DFT results

1. At1 Br5 K2 in #2: r²SCAN+rVV10 E$_f$ -1.03 eV/atom
2. Mn1 Se3 U1 in #63: r2SCAN meta-GGA E$_f$ -1.31 eV/atom
3. Gd1 P1 S4 in #142: r2SCAN meta-GGA E$_f$ -1.22 eV/atom
4. B1 Hf9 Mo4 in #194: r2SCAN meta-GGA E$_f$ -0.19 eV/atom
5. As3 Cr2 in #12: r2SCAN meta-GGA E$_f$ -0.23 eV/atom
6. Se4 Sn1 Y2 in #12: r²SCAN+rVV10 E$_f$ -1.63 eV/atom
7. Au1 La2 Rh4 Sb3 in #115: r2SCAN meta-GGA E$_f$ -0.85 eV/atom
8. K2CaVCl6 in Fm-3m: r²SCAN+U+rVV10 E$_f$ -2.18 eV/atom
9. H5 Ir1 Y1 in #71: r2SCAN meta-GGA E$_f$ -0.55 eV/atom
10. Na3Cl in P4/mmm: r²SCAN+rVV10 E$_f$ -0.93 eV/atom
11. Mn3 Pt1 in #59: r2SCAN meta-GGA E$_f$ -0.49 eV/atom
12. Eu2 F2 Te1 in #139: r2SCAN meta-GGA E$_f$ -3.24 eV/atom
13. B2 Ca2 Mn1 O6 in #2: r²SCAN+U E$_f$ -2.91 eV/atom
14. Ca3 Ni4 Sn2 in #12: r2SCAN meta-GGA E$_f$ -0.35 eV/atom
15. Al1 Nb6 W5 in #71: r2SCAN meta-GGA E$_f$ -0.07 eV/atom
16. Cu1 Mo1 Pt14 in #123: r2SCAN meta-GGA E$_f$ -0.13 eV/atom